{"formula": "the gas-phase reaction FeCp(SiH3)(CO)2 → Fe(SiH3)(CO)2 + Cp", "xc": "PBE0-D3(BJ)", "shortest Fe–C bond distance to the departing ligand in the reactant [Å]": 2.078, "longest iron-carbon distance to the departing ligand in the reactant [Å]": 2.087, "total Wiberg-Mayer bond index to the leaving ligand": 1.25, "net Bader charge on the leaving group in the reactant [e]": -0.19, "non-ZPE-corrected dissociation energy to fragments in their unrelaxed geometries [kJ/mol]": 525}
{"formula": "gas-phase reaction Fe(C6H6)(dmbd) → Fe(dmbd) + C6H6", "case": "dmbd: 2,3-dimethylbutadiene", "xc": "PBE0-D3(BJ)", "shortest Fe–C bond distance to the departing ligand in the reactant [Å]": 2.055, "longest iron-carbon distance to the departing ligand in the reactant [Å]": 2.076, "total Wiberg-Mayer bond index to the leaving ligand": 1.82, "net Bader charge on the leaving group in the reactant [e]": -0.24, "non-ZPE-corrected dissociation energy to fragments in their unrelaxed geometries [kJ/mol]": 240}